Simulation summary

VSeS in R-3m, No. 166; r2SCAN+rVV10; Re(ε) at 633 nm: 3.2; imaginary relative permittivity (2nk) at 633 nm: 15
Mn2WB4 in Immm, No. 71; r2SCAN; electron occupation of the 5d subshell per tungsten atom: 4.9; occupied W 5d band centre relative to EF: -5.15 eV; electron occupation of the 3d subshell per manganese atom: 5.8; occupied Mn 3d band centre relative to EF: -2.88 eV; electron occupation of the 2p subshell per boron atom: 2.6; occupied B 2p band centre relative to EF: -6.30 eV
Ga3Au2 in P-3m1, No. 164; r2SCAN; width of the energy range where the principal components of Re ε differ in sign: 0.00 eV; average interband ε₂ between 800 and 2500 nm: 50
UTlNa2Cl6 in R3, No. 146; r2SCAN+U; total magnetic moment per atom: 0.3 Bohr magnetons per atom
FrMoS2O8 in P-3, No. 147; r2SCAN+U shifted to the HSE06 gap; photon energy hν at the 1 per micron onset of direct absorption: 4.76 eV; calculated excess of the optical onset over the energy gap: 0.81 eV; photon energy hν at the 10 per micron onset of direct absorption: 6.17 eV; direct optical absorption coefficient α at λ = 589 nm: 0.00 per μm; ideal solar cell efficiency for a 0.5 μm thick absorber with direct absorption only: 0.0 %
GaIn2Ir in I41/amd, No. 141; r2SCAN; energy above hull (E_hull): 83 meV/atom; E_coh per atom: 3.94 eV per atom; ρ_calc: 6.79 g/cm3; E_form (SOC): -0.244 eV per atom
CoTe2 in P63mc, No. 186; r2SCAN+rVV10; free-carrier plasma frequency: 3.93 eV; root mean square (RMS) electron velocity on the Fermi surface: 5.56 ×10⁵ m/s; interconnect figure of merit ρλ: 18.0 ×10⁻¹⁶ Ω m²; minimum unscreened plasma frequency: 2.17 eV; largest principal value of ωp: 4.56 eV; ρ × λ (best axis): 13.2 ×10⁻¹⁶ Ω m²
AgNbMoO6 in P-31c; r2SCAN; zz component of the Ag electric-field-gradient tensor in its principal axis system: 1.27 ×10²¹ V/m²; Ag quadrupolar asymmetry parameter ηQ: 0.00; zz component of the Nb electric-field-gradient tensor in its principal axis system: 1.07 ×10²¹ V/m²; Nb quadrupolar asymmetry parameter ηQ: 0.00; modulus of the niobium nuclear quadrupole coupling e²Qq/h: 8.28 MHz; highest nuclear quadrupole resonance frequency of niobium: 1.38 MHz
Zn3Ag2La3 in Cmcm, No. 63; r2SCAN; Re(ε) at 633 nm: -11; imaginary relative permittivity (2nk) at 633 nm: 14
Ga8Zn2Cu in P4/mmm, No. 123; r2SCAN; modulus of the zinc nuclear quadrupole coupling e²Qq/h: 3.05 MHz; highest nuclear quadrupole resonance frequency of zinc: 0.915 MHz
FeMn2Sr8N8 in C2/m, No. 12; r2SCAN; elastic tensor component C46: 3.1 GPa
CuP3O9 in P212121; r2SCAN shifted to the HSE06 gap; a-axis refractive index at 589 nm: 2.12; index of refraction for b-polarized light (589 nm): 2.11; real part of the refractive index for E ∥ c at 589 nm: 2.05
Al3Nb4 in P6/mmm, No. 191; r2SCAN; shear modulus G: 93.7 GPa; elastic modulus (E): 236 GPa; Poisson's ratio: 0.26; ρ_calc: 6.41 g/cm3; inverse volume compressibility: 165 GPa; universal elastic anisotropy (AU): 0.10
NiY2La in Pnma, No. 62; r2SCAN; total magnetic moment per atom: 0.2 Bohr magnetons per atom
Ag2Au8Ge in P4/mmm; r2SCAN; elastic tensor component C11: 147 GPa; elastic tensor component C12: 116 GPa; elastic tensor component C13: 117 GPa; elastic tensor component C33: 139 GPa; elastic tensor component C44: 34.1 GPa; elastic tensor component C66: 22.0 GPa
PuNiBaS3 in Cmcm, No. 63; r2SCAN; total magnetic moment per atom: 0.7 Bohr magnetons per atom
Au2LaCaSb2 in P63/mmc, No. 194; r2SCAN+rVV10; reflectance trough wavelength: 590 nm; minimum reflectance of the dip: 36 %
MnBaF4 in I41/amd, No. 141; r2SCAN+U; electron occupation of the 5p subshell per barium atom: 5.9; centre of gravity of the occupied Ba 5p states with respect to the top of the valence band: -10.27 eV; electron occupation of the 3d subshell per manganese atom: 5.2; centre of gravity of the occupied Mn 3d states with respect to the top of the valence band: -1.55 eV; electron occupation of the 2p subshell per fluorine atom: 5.8; centre of gravity of the occupied F 2p states with respect to the top of the valence band: -3.34 eV
PaCsH2F8 in P-3, No. 147; r2SCAN; ΔE(VB1–VB2): 0.12 eV
HfAgKCl6 in P-31c, No. 163; r2SCAN+rVV10; slope of Eg versus pressure: -61.8 meV/GPa; calculated slope of Eg versus the natural logarithm of volume: 0.96 eV; calculated V(∂Eg^dir/∂V): 0.96 eV; inverse volume compressibility: 15.5 GPa
AuAg2SiS4 in I-42m, No. 121; r2SCAN; density of states at the Fermi level: 0.74 per eV per atom
MnRaN2 in Cmce, No. 64; HSE06; calculated band gap Eg: 0.0 eV
Rh4TiMg3 in R-3m, No. 166; r2SCAN; atomic volume: 15 Å^3/atom
HfInCuSe3 in P21/m, No. 11; r2SCAN shifted to the HSE06 gap; 589 nm refractive index along an indicatrix axis inclined at 19° to a: 3.47; refractive index at 41° from [001] at a wavelength of 589 nm: 3.75; index of refraction for b-polarized light (589 nm): 3.83